Computed values

orthorhombic Y2TiO5 (space group Pnma), at 600 K by DFT-r2SCAN → lattice thermal conductivity (a) 3.4 W/(m K), lattice thermal conductivity (b) 5.5 W/(m K), lattice thermal conductivity (c) 3.6 W/(m K)
Ba-Ca-Zn-Bi compound BaCaZnBi2 (space group Cmc2_1, no. 36), calculated at 600 K by r²SCAN+rVV10 → lattice thermal conductivity 0.78 W/(m K), isotopically pure lattice thermal conductivity 0.78 W/(m K), lattice thermal conductivity in 100 nm grains 0.67 W/(m K), lattice thermal diffusivity 0.62 mm²/s, isochoric heat capacity 1.26 MJ/(m³ K), heat capacity weighted anharmonic linewidth percent of frequency 4.4